1. AlV8Ta3 (space group R3m): r²SCAN calculated band gap 0.0 eV
2. GaCs3Se3 (space group P21/c): r²SCAN+rVV10 calculated band gap 2.7 eV
3. Tl2Rb2Te2S (space group C2/m): HSE06 calculated band gap 0.0 eV
4. RhMgCa (space group Imma): r²SCAN calculated band gap 0.0 eV